DFT results

When an ordered monolayer of the amine C6H7N (R-NH2 → RNH2*, R = phenyl) on bare Pt(111) surface (4.28 molecules per nm², 2 per cell) is calculated with BEEF-vdW on rev-vdW-DF2 geometries (remark: not checked against measurements), the surface work function prior to functionalisation is 5.92 eV.
When adsorbed atomic P on the (110) surface of Mo [Im-3m] (unreconstructed, with the step along [1-11], on the vicinal (5 4 -1) surface with terraces 11.5 Å wide, one P per 8.1 Å of step, with P in the terrace's middle, bonded to 4 Mo of the terrace) is calculated with DFT-PBEsol, the height relative to the unrelaxed terrace is 1.62 Å and the shortest phosphorus-molybdenum distance is 2.36 Å.
When an O atom (bonded to 1 In, 1 Ga and 2 Zn; 2.70 Å from the defect) at an O vacancy holding one H (charge +1; as H on metal; the missing O was bonded to 2 In and 2 Zn; nearest metals In at 1.8 Å, In at 2.1 Å, Zn at 2.4 Å, Zn at 2.7 Å and Zn at 2.9 Å) in a-InGaZnO (In:Ga:Zn = 5:1:6) is calculated with DFT-r2SCAN (remark: such values missed their lab check; a learned potential made the glass; includes a lasting rearrangement of the glass), the oxygen-17 quadrupolar coupling C_Q is -2.55 MHz and the asymmetry ηQ of the quadrupole coupling tensor is 0.73.
When an O atom (of a hydroxyl; neighbours Zn at 2.00 Å (which has 4 O), Zn at 2.01 Å (4 O), Zn at 2.07 Å (5 O); H at 0.968 Å; 0.97 Å from the defect) at an O vacancy holding two H (charge +2; as one H on metal and a hydroxyl; the missing O was bonded to 3 In and 1 Zn; nearest metals Zn at 1.7 Å, In at 2.0 Å, In at 2.6 Å, In at 3.0 Å and In at 3.6 Å) in amorphous In-Zn-O with In:Zn = 1:3 is calculated with HSE06 ΔSCF on r2SCAN geometries (remark: a learned potential made the glass; without the cell's charged background, about 0.2 eV higher per unit of positive charge), the ΔBE(O 1s) relative to the O mean in the defect-free film is 2.19 eV.
When SiH2Cl2 on AlN(10-10) with each top-layer Al capped by one F and each top-layer N by one H (coverage 1.08 per nm², reacted: split into SiH2FCl (with F from the surface, unbound) and Cl (on Al), 1 Si-Cl bond opened) is calculated with ωB97M-V//r2SCAN+rVV10 (remark: not checked against measurements; other products may be lower), the ΔE_ads, reactive, from the gas phase (exothermic < 0) is -0.78 eV.
When a Si atom (in SiH; bonded to H, and to 3 Pd of the surface) of the adsorbed product of the step SiH4 → SiH3* + H* on clean Pd(111) surface (coverage 0.95 per nm²) is calculated with RPBE ΔSCF on r2SCAN+rVV10 geometries (remark: its lab check passed, but had no case like this; the product may have lower forms), the Si 2p3/2 core-level binding energy (CLBE, Fermi-level reference, aligned to one measured peak) is 99.89 eV.
When the band of the Ge-Si stretch of SiH2 bonded to Cl and Ge (one mode per cell) at the reacting site after the step SiH3Cl(g) → SiH2Cl* + H* (at neighbouring atoms of two dimers in one row (bare Si and bare Ge)) on clean 2×1-reconstructed Si(001) surface (2.4 nm² cell) is calculated with rev-vdW-DF2 (remark: not checked against measurements; the product may have lower forms), the integrated IR absorption intensity per cell, polarised along the surface normal is 0.1 km/mol.
When MoCl5 over fluorinated rutile TiO2(110) bearing F at 5.2 nm⁻² in terminal and 5.2 nm⁻² in bridging sites (coverage 0.87 per nm², intact) is calculated with r2SCAN+rVV10 (remark: the gap nearly closes, so it's sensitive to the cell and method; the surface is metastable, as it has a lower form), the net atoms-in-molecules (Bader) charge on the adsorbate is 0.35 e, the ΔE_vac on adsorption is -0.45 eV and the absolute Hirshfeld spin moment of the adsorbate is 0.61 Bohr magnetons.
We ran DFT-r2SCAN on F on N's site next to Mn on Ga's site in wurtzite GaN [P63mc] (charge +1, Cs symmetry, atom: the defect's F, with 3 Ga and 1 Mn as neighbours) and found that its highest single-atom vibrational wavenumber with all other atoms frozen is 261 cm^-1, its Einstein wavenumber along the intermediate principal axis (all other atoms fixed) is 255 cm^-1 and its lowest principal Einstein frequency of the atom with the rest of the lattice held fixed is 237 cm^-1.
We ran r2SCAN with semicore states on an O atom (bonded to 4 Zn at 1.96 to 2.12 Å) in amorphous In-Zn oxide (In:Zn = 1:5) (defect-free, quenched sample 6) (remark: such values missed their lab check; a learned potential made the glass) and found that its oxygen-17 quadrupolar coupling C_Q is 3.66 MHz.
When the C-Mg pair (C_{O}–Mg_{Hf}) in hafnium zirconate [Pc] (an ordered alloy, in its lowest form at each charge) is calculated with DFT-r2SCAN (remark: not checked against measurements), the defect relaxation volume in charge state -1 at EF = E_VBM is 6.0 Å³ and the relaxation volume at charge -1, Fermi level at the bottom of the conduction band is 3.9 Å³.
We ran r2SCAN+rVV10 on the band of the Hf-O stretch of OH bonded to Hf (mixed with the bend of OH bonded to Hf; the lower in wavenumber of 2 such; 2 modes per cell) at the reacting site before the step Hf-O-H* + HfCl4 → Hf-O-HfCl3* + HCl (earlier: HfCl4 binds at O-H and loses Cl as HCl, then H2O replaces the grafted group's Cl with OH, releasing HCl (three times)) on (101)-oriented alpha-cristobalite SiO2 with 4.9 Q3 Si-OH surface sites per nm² (1.6 nm² cell) (remark: such values missed their lab check in r2SCAN+rVV10) and found that its harmonic band position averaged over modes with intensities as weights is 546 cm^-1 and its harmonic freq. (deuterated, H → D) is 497 cm^-1.